Computed values

Q: What does HSE give for a Si dangling bond back-bonded to three C atoms near the SiO2/4H-SiC(1-100) interface (4H-SiC side, 0.4 Å from interface no. 2) (remark: one site in one model; shallow levels aren't counted; a nearby site is lower; a lower state of another sort isn't counted)?
A: The stable charge with the Fermi level at the VBM of 4H-SiC is 1 e and the stable charge with the Fermi level at the CBM of 4H-SiC is -1 e.